DFT results

## GaAs, hydrogen in an interstitial position complexed with magnesium on the gallium site, global-minimum configuration found for each charge state
HSE06 results
remark: the pair may not be bound; a charge isn't stable at this strain
transition level above the valence band top at a hydrostatic volume change of +1.5% (0/-2): 1.328 eV
transition level above the valence band top at +1% strain under uniaxial stress along [110] in the most favourable orientation (0/-2): 1.276 eV

## a-SiC:H with 42 at.% H (modeled as Si40C44H60), reaction Si-CH3 + H2S → Si-SH + CH4 of one molecule with one Si-CH3 bond, at one 1.85 Å bond picked for a low transition state, with the attacked Si bonded to 4 C, and the leaving C to 3 H and 1 Si at angles of 105°, 111° and 116° to the bond, at the transition state
r²SCAN+rVV10 results
remark: the glass is a bond-switching model
imaginary wavenumber with the rest of the glass held still: 217 cm-1
distance from the attacked Si to the leaving C: 2.20 Å
distance from the attacked Si to the molecule's S: 2.99 Å
distance from the molecule's S to the transferred H: 2.15 Å
distance from the leaving C to the transferred H: 1.20 Å

## IrSi (Pnma, no. 62), freestanding 1.94-nm-thick (100)-oriented thin film, 21-atomic-layer slab, Si-terminated on both sides, unrelaxed spacing of 1.00 Å to the subsurface Ir layer
RPBE on rescaled r²SCAN geometries results
remark: not checked against measurements
excess energy over the bulk crystal (0 K): 0.214 eV/atom
excess energy per nominal surface area (0 K): 2.30 J/m²

## Si–Ge bond cleavage in Si(GeH3)(OH)2-GeH3 (a cluster model of SiGe) by HF2⁻ in aqueous solution, 4 additional explicit H₂O, etchant at 1 mol L⁻¹, associative reaction path
ωB97M-V/SMD//B3LYP-D4 results
remark: this method missed its lab check
Gibbs energy of the reactant complex relative to the separated reactants (25 °C): 17.7 kJ/mol
Gibbs energy of the first transition state relative to the separated reactants (Si-F forms, 25 °C): 43.2 kJ/mol
Gibbs energy of the first intermediate relative to the separated reactants (adduct, 25 °C): 28.6 kJ/mol
Gibbs energy of the second transition state relative to the separated reactants (Si-Ge breaks, 25 °C): 34.7 kJ/mol
Gibbs energy of the second intermediate relative to the separated reactants (with the bond broken and a new group on the center, 25 °C): 14.4 kJ/mol
Gibbs energy of the third transition state relative to the separated reactants (2 H transfers, 25 °C): 21.6 kJ/mol

## amorphous ternary oxide containing indium and gallium in a mole ratio of 3 to 1, O atom (bonded to 3 In; to 4 In without the defect; 3.24 Å from the defect) at an O vacancy with one H 3.6 Å away (charge -1; as H on metal; the missing O was bonded to 3 In and 1 Ga; the metals nearest to the vacant site are Ga at 1.3 Å, In at 1.7 Å, In at 2.6 Å, In at 2.6 Å and In at 3.7 Å)
HSE06 on r²SCAN geometries results
remark: such values missed their lab check; a learned potential made the glass; metals trap two of the electrons, and in HSE06 such forms are almost never as stable as charge +1
quadrupole coupling C_Q of ¹⁷O: 5.72 MHz

## a-In2O3, O atom (bonded to 3 In; 3.48 Å from the defect) at an O vacancy holding two H (charge 0; as two H on metals; the missing O was bonded to 3 In; nearest metals In at 2.2 Å, In at 2.3 Å, In at 2.4 Å, In at 3.2 Å and In at 3.2 Å)
LAK on r²SCAN geometries results
remark: such values missed their lab check; a learned potential made the glass; the sign means little, as η is near 1
quadrupole coupling C_Q of ¹⁷O: 2.82 MHz

## unsupported w-GaN(0001) film (P6_3mc, 6 cation layers), 2×2 supercell, 3 OH⁻ adsorbed on the positive surface and as many H⁺ on the negative surface per 35 Å² cell
PBEsol on r²SCAN+rVV10 geometries results
remark: not checked against measurements
surface energy (mean of both faces, relative to the crystal and free H2O at 0 K): 0.24 J/m2
energy relative to the bulk wurtzite (P63mc) phase and free H2O at 0 K: 43.9 meV per cation

## amorphous In-Ga-Zn oxide (In:Ga:Zn = 2:3:1), O atom (bonded to 1 In and 2 Ga; 3.83 Å from the defect) at interstitial H (charge -1; as H on metal; nearest metals Ga at 1.6 Å, In at 2.0 Å, Zn at 3.0 Å, Ga at 3.1 Å and In at 3.5 Å)
r2SCAN results
remark: such values missed their lab check; a learned potential made the glass; usually not the lowest form at this charge; includes a lasting rearrangement of the glass
quadrupole coupling C_Q of ¹⁷O: 5.72 MHz
field-gradient asymmetry η: 0.28

## isolated Sb adatom at a close-packed step edge of Cu(100)
r²SCAN+rVV10 results
energy at the step's foot relative to the terrace: -0.348 eV

## amorphous ternary oxide containing gallium and zinc in a mole ratio of 1 to 2, Zn atom (bonded to 3 O; to 4 O without the defect; 1.45 Å from the defect) at an O vacancy (charge 0; the missing O was bonded to 4 Zn; nearest metals Zn at 1.4 Å, Zn at 1.4 Å, Zn at 1.7 Å, Zn at 3.1 Å and Zn at 3.4 Å)
HSE06 on r²SCAN geometries results
remark: such values missed their lab check; a learned potential made the glass
quadrupole coupling C_Q of ⁶⁷Zn: 15.3 MHz

## OSG (SiCOH) with one methyl group per Si atom (modeled as Si22C22O33H66), reaction Si-CH3 + HBr → Si-Br + CH4 of one molecule with one Si-CH3 bond, representative 1.84 Å Si–C bond, attacked Si with O at 1.63, 1.63, 1.63 Å and C at 1.84 Å, leaving C bonded to 3 H and 1 Si, angles to the bond 111°, 111°, 111°
r²SCAN+rVV10 results
remark: the glass is a bond-switching model
zero-point correction to the energy of the molecule beside the bond before it reacts (relative to the free gas and the empty glass): 0.06 eV
zero-point correction to the transition-state energy (relative to the free gas and the empty glass): 0.09 eV
zero-point correction to the reaction energy (from the free gas and the empty glass, with the by-product removed to the gas): 0.07 eV

## SnS-type monolayer of SnGeS2 (Ge and S above, Sn and S below), paraelectric phase, fully relaxed
r2SCAN results
remark: not checked against measurements
energy relative to the polar form: 213.01 meV per 4-atom cell

## W(110)-(2×1)-O with O in threefold hollows at half-monolayer coverage, band of the symmetric C-H stretch of CH3 bonded to N (one mode per cell) at the reacting site after the step SiMe3(NMe2) → SiMe3* + NMe2*, in-plane cell area of 1.1 nm²
rev-vdW-DF2 results
remark: not checked against measurements; the product may have lower forms
infrared intensity (per cell, field normal to the surface): 3.9 km/mol

## (0001) surface of AlN, three quarters of its topmost aluminum atoms capped by OH and the remainder by H2O, following adsorption of 1.0 HF per square nanometer, surface area of 1.00 nm² per cell
r²SCAN+rVV10 results
remark: a rebuilt layer, which a real surface needn't reach; the polar slab has an unscreened field; the starting surface has a lower form
shift of the vacuum level from the unmodified surface (against the potential deep in the slab): 0.67 eV

## Rh(acac)(CO)2 adsorbed on Al-precovered Rh(111) (11.4 Al/nm²), 1.57 nm² cell, acac: acetylacetonate
r²SCAN+rVV10//rev-vdW-DF2 results
remark: the same calculation in rev-vdW-DF2 missed its lab check on clean surfaces; the surface itself rearranges; a bond is so stretched that an adsorbate may be little more than its pieces; it may split as it lands; the layer has a lower arrangement that the search missed; the search may have missed a lower arrangement of the layer; the slab's lower magnetic state isn't used
adsorption energy (negative if bound): -4.65 eV

## CH3CHCH* → CH3CCH* + H* on Al/Ru-terminated RuAl(110)
harmonic transition-state theory on RPBE//rev-vdW-DF2 results
remark: the saddle is mainly another motion than the bond's breaking
log10 of the forward rate constant in s⁻¹ (200 °C): 7.5
log10 of the forward rate constant in s⁻¹ (300 °C): 8.3
log10 of the forward rate constant in s⁻¹ (400 °C): 8.9
log10 of the backward rate constant in s⁻¹ (300 °C, per site at unit coverages): 2.4